Calculated properties

compound & symmetry & system & theory & remark & result \\
\hline
zinc-blende AlAs & F-43m & F on As's site, charge +2, F relaxed off the site, no free-carrier scattering, 1e20 defects/cm³ & HSE06 (partly with r²SCAN force constants) + T-matrix and Boltzmann transport & the same calculation in r2SCAN missed its lab check on dopants that give free carriers & mean phonon-defect scattering rate from the mass change alone (0.5 THz) 0.0086 ns⁻¹; mean phonon-defect scattering rate from the mass change alone (1 THz) 0.14 ns⁻¹; mean phonon-defect scattering rate from the mass change alone (1.5 THz) 0.74 ns⁻¹; mean phonon-defect scattering rate from the mass change alone (2 THz) 2.6 ns⁻¹; mean phonon-defect scattering rate from the mass change alone (3 THz) 19 ns⁻¹; mean phonon-defect scattering rate from the mass change alone (4 THz) 56 ns⁻¹ \\
monoclinic HfO₂ & - & vanadium interstitial migration, path: the lowest for long-range travel along one line, charge +2 & HSE & a rival form or path lies close; the supercell may bias an open shell's anisotropy; not checked against measurements & lowest principal value of the saddle's elastic dipole less the ground state's orientation average (positive if it expands the crystal) 2.5 eV; middle principal value of the saddle's elastic dipole less the ground state's orientation average (positive if it expands the crystal) 7.5 eV; highest principal value of the saddle's elastic dipole less the ground state's orientation average (positive if it expands the crystal) 26.4 eV \\
F on O's site in amorphous In-Ga-Zn oxide (In:Ga:Zn = 3:2:1) & - & mean over sites & DD-PBE0 & a learned potential made the glass; not checked against measurements; some of its traps are shallow in r2SCAN, and may ionise in a larger cell & transition level below conduction band (+1/-1) -0.51 eV \\
reaction Mo((CH3)3CN)* + O* → Mo(CH3C(CH2)(CH3)N)* + OH* on Mo(110) & - & - & harmonic transition-state theory on optB88-vdW//rev-vdW-DF2 & the same calculation in rev-vdW-DF2 missed its lab check on barriers; a bond is so stretched that an adsorbate may be little more than its pieces; a ligand is bound by another atom than usual; the barrier may be far too high, as the path may not begin at the reactant's lowest pose & log10 of the forward rate constant in s⁻¹ (200 °C, per site at unit coverages) -7.1; log10 of the forward rate constant in s⁻¹ (300 °C, per site at unit coverages) -3.7; log10 of the forward rate constant in s⁻¹ (400 °C, per site at unit coverages) -1.3 \\
intermediate in the aqueous cleavage of the Si-C bond of Si(CH2SiH3)F2-CH2SiH3 (a cluster model of SiC or SiCO) by HF & - & 3 further explicit waters, etchant at 1 mol/L, associative path; at this point: adduct & ωB97M-V/SMD//B3LYP-D4 & - & Si-C Wiberg bond order (bond to the leaving group) 0.79; intrinsic atomic orbital charge on the central Si 1.78 e; intrinsic atomic orbital charge on the leaving C -1.10 e \\
I-loss channel forming TeH⁻ in DEA to gaseous TeHI & - & - & ωB97M-V//ωB97X-D3(BJ) & not checked against measurements & thermochemical threshold energy at 0 K -0.52 eV \\
HfOsSi & Ima2 & r2SCAN structure, axes c < a < b & LAK + Boltzmann transport with a constant relaxation time & the same calculation in r2SCAN missed its lab check on Hall coefficients for a constant mean free path; so anisotropic that a polycrystal's value can lie far from the mean & ordinary weak-field Hall coefficient at 295 K (negative if electron-like) (field along a) 5.32 ×10⁻¹⁰ m³/C; ordinary weak-field Hall coefficient at 295 K (negative if electron-like) (field along b) 7.03 ×10⁻¹⁰ m³/C; ordinary weak-field Hall coefficient at 295 K (negative if electron-like) (field along c) -1.22 ×10⁻¹⁰ m³/C; ordinary weak-field Hall coefficient at 295 K (negative if electron-like) (averaged over directions) 3.71 ×10⁻¹⁰ m³/C \\
clean Ru(0001) & - & reaction RuCp2 → C10H9Ru* + H* (by C-H scission; RuCp2 = bis(cyclopentadienyl)ruthenium) at a full inhibitor layer of ethanol (bound by EtOH → C2H5O* + ½ H2; 5.7 per nm²), less one molecule per cell,, 1.57 nm² surface unit cell, gas-phase pressure of 10 Pa & transition-state theory on r²SCAN+rVV10 & not checked against measurements; assumes that the H is carried off; from a constrained structure, not a true saddle; the inhibitors move aside, over an unknown barrier; the top may be a constrained point on the way into the layer; with estimated vibrations & log10 of the net rate per site in s⁻¹, ignoring competing reactions (150 °C) 3.3; log10 of the net rate per site in s⁻¹, ignoring competing reactions (250 °C) 2.6; log10 of the net rate per site in s⁻¹, ignoring competing reactions (350 °C) 2.2 \\
bare TiN(100) surface & - & reaction MoCl5 → MoCl4* + Cl* at a full inhibitor layer of benzenethiol (bound by PhSH → C6H5S* + ½ H2; 2.8 per nm²), less one molecule per cell,, 1.78 nm² surface unit cell, gas-phase pressure of 10 Pa & transition-state theory on optB88-vdW//r²SCAN+rVV10 & not checked against measurements; an unconfirmed saddle; the inhibitors move aside, over an unknown barrier; with estimated vibrations & Arrhenius activation energy of the reaction from the adsorbed state (400 °C) 1.11 eV; log10 of the rate constant of the reaction from the adsorbed state in s⁻¹ (400 °C) 4.9; log10 of the reverse rate constant in s⁻¹ (400 °C) 9.8; log10 of the forward rate per site in s⁻¹, ignoring the reverse reaction (400 °C) 4.0 \\
tetragonal (P42/nmc) Hf0.5Zr0.5O2 with Sc on 6.25% of the cation sites, compensating vacancies on 1.56% of the O sites and uncompensated vacancies on 3.12% of the O sites & - & stress-free, one quasi-random Hf15Zr15Sc2O61 cell & HSE & the same calculation in r2SCAN+rVV10 missed its lab check; the tetragonal cell is distorted, and is tetragonal only on average & mean static permittivity (at fixed strain) 42.2; lowest principal static permittivity (at fixed strain) 19.6; middle principal static permittivity (at fixed strain) 46.6; highest principal static permittivity (at fixed strain) 60.3 \\
otherwise H-passivated Si(111) surface & - & reaction GeH4(g) → GeH3* + H* (dissociative adsorption) at two neighbouring top atoms (bare Si and bare Si), 1.15 nm² supercell & r²SCAN+rVV10 & not checked against measurements & adsorption energy before reaction (negative if bound) -0.16 eV; reaction energy (from the separated reactants to the product) -2.63 eV \\
gaseous GeH2(NH2) & - & name: amidodihydridogermanium & ωB97M-V//ωB97X-D3(BJ) & - & Ge 4p share of the orbital emptied by vertical ionization 53 %; N 2p share of the orbital emptied by vertical ionization 20 %; Ge 4s share of the orbital emptied by vertical ionization 13 %; H 1s share of the orbital emptied by vertical ionization 10 %; root-mean-square radius of the orbital emptied by vertical ionization 1.7 Å \\